Simulation summary

formula & space group & method & result & experiment \\
\hline
Ti3Y4GeO14 & R-3m, No. 166 & r²SCAN & density 5.20 g/cm³; energy above competing phases 6 meV/atom; cohesive energy 6.82 eV/atom & - \\
Te17Se12 & P1, No. 1 & r²SCAN+rVV10 & density 5.14 g/cm³; energy above competing phases 124 meV/atom; cohesive energy 2.48 eV/atom & - \\
Zr6ZnO (zirconium zinc oxide) & P-1, No. 2 & r²SCAN & density 6.67 g/cm³; energy above competing phases 80 meV/atom; cohesive energy 5.57 eV/atom; states at Fermi level 0.61 per eV per atom & - \\
Cu7Au6 intermetallic & R-3m, No. 166 & r²SCAN & density 14.51 g/cm³; cohesive energy 3.68 eV/atom; states at Fermi level 0.31 per eV per atom & - \\
HfVO4 (hafnium vanadium oxide) & C2/m, No. 12 & r²SCAN & density 6.27 g/cm³; energy above competing phases 59 meV/atom; cohesive energy 6.89 eV/atom & - \\
Mn2VO5 & Pnma & r²SCAN+U & density 4.06 g/cm³; energy above competing phases 36 meV/atom & - \\
B19 TiPt & Pmma & r²SCAN & density 13.04 g/cm³; energy above competing phases 7 meV/atom; states at Fermi level 0.75 per eV per atom & - \\
orthorhombic FeYO3 & - & r²SCAN & density 5.71 g/cm³; energy above competing phases 0 meV/atom; cohesive energy 6.27 eV/atom & density 5.667 g/cm³ (perovskite, from unit-cell volume) \\
Cd7Si8SbAs4P12 & P1, No. 1 & r²SCANh & density 4.26 g/cm³; energy above competing phases 73 meV/atom & - \\
BaLaCuO2(BO3) & P4bm & r²SCAN & density 6.12 g/cm³; energy above competing phases -16 meV/atom; cohesive energy 6.09 eV/atom & - \\
Cd5OS4 & I-4, No. 82 & r²SCAN+rVV10 & density 5.13 g/cm³; energy above competing phases 43 meV/atom; cohesive energy 3.01 eV/atom & - \\
AlIrO4 (aluminum iridium oxide) & Cmmm, No. 65 & r²SCAN & density 7.96 g/cm³; energy above competing phases 41 meV/atom; cohesive energy 5.52 eV/atom; states at Fermi level 0.03 per eV per atom & - \\
La2Ag5Al5 intermetallic & Pmmm, No. 47 & r²SCAN & density 6.59 g/cm³; energy above competing phases -8 meV/atom; cohesive energy 3.74 eV/atom; states at Fermi level 0.32 per eV per atom & - \\
Sc3CdO (scandium cadmium oxide) & Pm-3m, No. 221 & r²SCAN+rVV10 & density 5.09 g/cm³; energy above competing phases -72 meV/atom; cohesive energy 4.92 eV/atom; states at Fermi level 0.45 per eV per atom & - \\
Zr8Pd3In intermetallic & P4/mmm, No. 123 & r²SCAN & density 7.77 g/cm³; energy above competing phases 24 meV/atom; cohesive energy 5.45 eV/atom; states at Fermi level 0.73 per eV per atom & - \\
Sr3Al2N4 (strontium aluminum nitride) & Pnna, No. 52 & r²SCAN+rVV10 & density 4.44 g/cm³; energy above competing phases -30 meV/atom; cohesive energy 4.88 eV/atom & Sr3Al2N4 (orthorhombic): density 4.38 g/cm³ (single crystal, calculated from lattice parameters) \\